First-principles data

Crystal & Symmetry & System & Method & Remark & Result \\
\hline
MgO & Fm-3m & -2% uniaxial strain along [001] & DFT-LDA & - & total energy per atom referenced to zero strain 3.458 meV/atom; tension-positive uniaxial stress -6.337 GPa \\
hcp Ti & - & ε_[1$\bar{1}$00] = -1.6%, uniaxial & GFN1-xTB (tight binding) & - & total energy per atom referenced to zero strain 2.069 meV/atom; tension-positive uniaxial stress -2.751 GPa \\
tetragonal gallium aluminum phosphide GaAlP$_2$ & P$\bar{4}$m2 & +1% equibiaxial strain in (001) & PET-OMAD-S (machine-learned potential) & - & total energy per atom referenced to zero strain 1.478 meV/atom; average in-plane stress (σ$_{xx}$ + σ$_{yy}$)/2 (tensile > 0) 1.162 GPa \\
C15 TiCr$_2$ & - & +1.5% equibiaxial strain in (001) & MACE-MPA-0 (machine-learned potential) & - & total energy per atom referenced to zero strain 2.377 meV/atom; average in-plane stress (σ$_{xx}$ + σ$_{yy}$)/2 (tensile > 0) 1.900 GPa \\
ferroelectric LiNbO$_3$ & R3c & -1% equibiaxial strain in (0001) & BLYP & - & total energy per atom referenced to zero strain 1.551 meV/atom; average in-plane stress (σ$_{xx}$ + σ$_{yy}$)/2 (tensile > 0) -2.179 GPa \\
tetragonal magnesium indium aluminum telluride MgInAlTe$_4$ & I$\bar{4}$ & ε_[100] = +2%, uniaxial & r²SCAN+SOC & - & total energy per atom referenced to zero strain 1.087 meV/atom; tension-positive uniaxial stress 0.518 GPa \\
monoclinic barium aluminum oxide BaAl$_2$O$_4$ & C2 & ε_[001] = -2.4%, uniaxial & r²SCAN & doubtful & total energy per atom referenced to zero strain 5.324 meV/atom; tension-positive uniaxial stress -4.048 GPa \\
AcHgO6I & P312 & +3% biaxial strain in the (10-10) plane, other dimensions held & PET-MAD-S 1.6+D3(BJ) (machine-learned potential) & - & total energy per atom referenced to zero strain 18.92 meV/atom; average in-plane stress (σ$_{xx}$ + σ$_{yy}$)/2 (tensile > 0) 6.066 GPa \\
rhombohedral magnesium telluride MgTe & R3m & -0.5% equibiaxial strain in (0001) & r²SCAN & - & total energy per atom referenced to zero strain 0.355 meV/atom; average in-plane stress (σ$_{xx}$ + σ$_{yy}$)/2 (tensile > 0) -0.338 GPa \\
ordered Rb₀.₅K₂.₅P & P3m1 & -0.75% biaxial strain in the (0001) plane & PET-OMat-S+D3(BJ) (machine-learned potential) & - & total energy per atom referenced to zero strain 0.474 meV/atom; average in-plane stress (σ$_{xx}$ + σ$_{yy}$)/2 (tensile > 0) -0.303 GPa \\
gallium arsenide GaAs & - & shear strain of +2.25% between the [001] and [110] directions & AM05 & - & total energy per atom referenced to zero strain 2.022 meV/atom; shear stress 1.236 GPa \\
Ag2B2TeS2Se & C2 & +2.4% biaxial strain in the (001) plane & r²SCAN & - & total energy per atom referenced to zero strain 6.635 meV/atom; average in-plane stress (σ$_{xx}$ + σ$_{yy}$)/2 (tensile > 0) 2.307 GPa \\
trigonal InGa$_3$Te$_3$Se & P3m1 & -1.5% equibiaxial strain in (0001) & r²SCAN+D3(BJ) & - & total energy per atom referenced to zero strain 4.140 meV/atom; average in-plane stress (σ$_{xx}$ + σ$_{yy}$)/2 (tensile > 0) -1.497 GPa \\
ZnTe & P6422 & +4.5% shear strain between [0001] and [1-100] & GGA-PBEsol & - & total energy per atom referenced to zero strain 4.975 meV/atom; shear stress 1.407 GPa \\
In2PbGeTe2 & Cm & +2% biaxial strain in the (001) plane & DFT-LDA & - & total energy per atom referenced to zero strain 5.705 meV/atom; average in-plane stress (σ$_{xx}$ + σ$_{yy}$)/2 (tensile > 0) 1.305 GPa \\
SiO2 & P6322 & +0.8% uniaxial strain along [0001] & PET-OMAD-S (machine-learned potential) & - & total energy per atom referenced to zero strain 0.664 meV/atom; tension-positive uniaxial stress 1.665 GPa \\
monoclinic calcium magnesium selenide CaMg$_3$Se$_4$ & Cm & ε_[010] = -1.2%, uniaxial & r²SCAN+D3(BJ) & - & total energy per atom referenced to zero strain 0.480 meV/atom; tension-positive uniaxial stress -0.468 GPa \\
rhombohedral KClF$_6$ & R$\bar{3}$ & ε_[11$\bar{2}$0] = +1.5%, uniaxial & GGA-PBEsol & - & total energy per atom referenced to zero strain 0.131 meV/atom; tension-positive uniaxial stress 0.208 GPa \\
orthorhombic YTeBr & Pmmn & +2% equibiaxial strain in (001) & PET-MAD-S 1.6+D3(BJ) (machine-learned potential) & - & total energy per atom referenced to zero strain 6.997 meV/atom; average in-plane stress (σ$_{xx}$ + σ$_{yy}$)/2 (tensile > 0) 1.566 GPa \\
tetragonal Be$_2$SnGeAs$_4$ & I$\bar{4}$ & +2% equibiaxial strain in (001) & PET-OMat-S (machine-learned potential) & - & total energy per atom referenced to zero strain 5.759 meV/atom; average in-plane stress (σ$_{xx}$ + σ$_{yy}$)/2 (tensile > 0) 2.112 GPa \\
tetragonal GeSi$_7$ & P$\bar{4}$m2 & ε_[001] = -3%, uniaxial & PET-OMAD-S (machine-learned potential) & - & total energy per atom referenced to zero strain 5.053 meV/atom; tension-positive uniaxial stress -2.514 GPa \\
tetragonal VIr$_2$Zn intermetallic & P4/mmm & -2% equibiaxial strain in (001) & PET-OMat-S (machine-learned potential) & - & total energy per atom referenced to zero strain 10.50 meV/atom; average in-plane stress (σ$_{xx}$ + σ$_{yy}$)/2 (tensile > 0) -6.292 GPa \\
post-perovskite MgSiO$_3$ & - & shear strain of +2.25% between the [010] and [100] directions & PET-OMat-S (machine-learned potential) & - & total energy per atom referenced to zero strain 0.758 meV/atom; shear stress 1.301 GPa \\
cubic CuAl intermetallic & Pm$\bar{3}$m & +2.4% equibiaxial strain in (001) & HISS & doubtful & total energy per atom referenced to zero strain 0.703 meV/atom \\